Simulation summary

Al2 Cu4 Ti1 Zn1 (P4/mmm)
functional: DFT (r2SCAN)
absorptive part of the interband relative permittivity at 3 eV: 15
absorptive part of the interband relative permittivity at 5 eV: 9.5

Mo14 Ta1 V1 (Cmmm)
functional: DFT (r2SCAN)
absorptive part of the interband relative permittivity at 0.5 eV: 28
absorptive part of the interband relative permittivity at 0.75 eV: 23
absorptive part of the interband relative permittivity at 1 eV: 27
absorptive part of the interband relative permittivity at 1.25 eV: 31
absorptive part of the interband relative permittivity at 1.5 eV: 32
absorptive part of the interband relative permittivity at 2 eV: 29

Ca3Au4Zn2Sn2 (P-3m1)
functional: DFT (r2SCAN)
absorptive part of the interband relative permittivity at 0.5 eV: 23
absorptive part of the interband relative permittivity at 0.75 eV: 17
absorptive part of the interband relative permittivity at 1 eV: 21
absorptive part of the interband relative permittivity at 1.25 eV: 27
absorptive part of the interband relative permittivity at 1.5 eV: 24
absorptive part of the interband relative permittivity at 2 eV: 13

Cr1 Mn1 V1 (P4mm)
functional: DFT (r2SCAN)
absorptive part of the interband relative permittivity at 0.5 eV: 43
absorptive part of the interband relative permittivity at 0.75 eV: 28
absorptive part of the interband relative permittivity at 1 eV: 24
absorptive part of the interband relative permittivity at 1.25 eV: 25
absorptive part of the interband relative permittivity at 1.5 eV: 29
absorptive part of the interband relative permittivity at 2 eV: 21

Cd1 Hg4 Se5 (I-4m2)
functional: r2SCAN+rVV10
absorptive part of the interband relative permittivity at 0.5 eV: 4.2
absorptive part of the interband relative permittivity at 0.75 eV: 3.8
absorptive part of the interband relative permittivity at 1 eV: 3.8
absorptive part of the interband relative permittivity at 1.25 eV: 3.6
absorptive part of the interband relative permittivity at 1.5 eV: 3.7
absorptive part of the interband relative permittivity at 2 eV: 4.7

Au5 Sr1 (R32)
functional: DFT (r2SCAN)
absorptive part of the interband relative permittivity at 0.5 eV: 15
absorptive part of the interband relative permittivity at 0.75 eV: 33
absorptive part of the interband relative permittivity at 1 eV: 65
absorptive part of the interband relative permittivity at 1.25 eV: 45
absorptive part of the interband relative permittivity at 1.5 eV: 21
absorptive part of the interband relative permittivity at 2 eV: 11

Ni1 Pt3 (I4/mmm)
functional: DFT (r2SCAN)
absorptive part of the interband relative permittivity at 3 eV: 12
absorptive part of the interband relative permittivity at 5 eV: 4.8

Au6 Ca2 Ge3 (P-62m)
functional: DFT (r2SCAN)
absorptive part of the interband relative permittivity at 3 eV: 8.0
absorptive part of the interband relative permittivity at 5 eV: 5.7

N1 P2 S3 Y6 (C2/m)
functional: DFT (r2SCAN)
absorptive part of the interband relative permittivity at 3 eV: 3.8
absorptive part of the interband relative permittivity at 5 eV: 6.6

Fe1 Rh4 V1 Zn2 (P4/mmm)
functional: DFT (r2SCAN)
absorptive part of the interband relative permittivity at 0.5 eV: 37
absorptive part of the interband relative permittivity at 0.75 eV: 35
absorptive part of the interband relative permittivity at 1 eV: 41
absorptive part of the interband relative permittivity at 1.25 eV: 43
absorptive part of the interband relative permittivity at 1.5 eV: 40
absorptive part of the interband relative permittivity at 2 eV: 36

Ni3Ge2 (Pmma)
functional: DFT (r2SCAN)
absorptive part of the interband relative permittivity at 3 eV: 9.9
absorptive part of the interband relative permittivity at 5 eV: 13

Au1 Bi1 (Fm-3m)
functional: r2SCAN+rVV10
absorptive part of the interband relative permittivity at 3 eV: 6.8
absorptive part of the interband relative permittivity at 5 eV: 3.4

Cu3 Te2 (P-42_1m)
functional: DFT (r2SCAN)
absorptive part of the interband relative permittivity at 3 eV: 8.5
absorptive part of the interband relative permittivity at 5 eV: 8.9

ScAuGa (P-6m2)
functional: DFT (r2SCAN)
absorptive part of the interband relative permittivity at 3 eV: 14
absorptive part of the interband relative permittivity at 5 eV: 10

Eu2 Li1 (I4/mmm)
functional: DFT (r2SCAN)
absorptive part of the interband relative permittivity at 3 eV: 4.5
absorptive part of the interband relative permittivity at 5 eV: 1.9

H1 Pa1 Ru3 (Pm-3m)
functional: DFT (r2SCAN)
absorptive part of the interband relative permittivity at 0.5 eV: 7.6
absorptive part of the interband relative permittivity at 0.75 eV: 56
absorptive part of the interband relative permittivity at 1 eV: 66
absorptive part of the interband relative permittivity at 1.25 eV: 36
absorptive part of the interband relative permittivity at 1.5 eV: 26
absorptive part of the interband relative permittivity at 2 eV: 20